DFT results

fcc zirconium(001), 9.1 Å thick film | DFT (LDA) | workfunction 4.12 eV; vs observed: Zr (α, P63/mmc): work function = 4.05 eV
cubic boron monoarsenide | PET-MAD-S 1.6 (machine-learned potential) | formation energy per atom -0.10 eV per atom
6H-zinc monosulfide, neutral interstitial Zn, 36-atom host supercell | PBE0@PBE (remark: doubtful) | calculated width of the largest electronic gap close to E_F 1.996 eV; vs observed: undoped ZnS (6H, P63mc): band gap = 3.84 eV
Sn4Bi2Se7 in C2/m, monoclinic | LDA (VWN) (remark: doubtful: the average over energy may be far from the value at the Fermi level itself, and can even change the other way) | mean density of states in a window of roughly ±0.4 eV centred on E_F 0.165 states/eV per atom
ordered Ga0.6Al0.4P(11-20) in R3m, rhombohedral, 7.8 Å thick film | hybrid DFT (HSE06) | calculated bandgap 2.06 eV
TiReSi in P-62m, hexagonal, neutral Ti monovacancy, 27-atom cell, μ_i = μ_i(pure element) | PET-OMat-S (machine-learned potential) | energy of formation 3.93 eV
PtPdSi2 in Pmn21, orthorhombic | DFT-PBE | mean density of states in a window of roughly ±0.4 eV centred on E_F 0.275 states/eV per atom
gallium mononitride(10-10), 11.0 Å thick film | DFT-PBE (remark: doubtful: it includes the strain energy of another functional's geometry) | surface formation energy 1.78 J/m^2